Computed values

Ba2NiRhIn4 in Amm2 was studied in r2SCAN meta-GGA, where its states at the Fermi level equals 0.50 per eV per atom.
Within r2SCAN meta-GGA, Pd3CuZn2 in Cmmm is found to have a states at the Fermi level of 0.30 per eV per atom.
Within r2SCAN meta-GGA, CuNbS$_{3}$ (copper niobium sulfide) in Cmcm is found to have a states at the Fermi level of 0.073 per eV per atom.
CaMg4Ag2 in P42/mnm was studied in r2SCAN meta-GGA, where its states at the Fermi level equals 0.39 per eV per atom.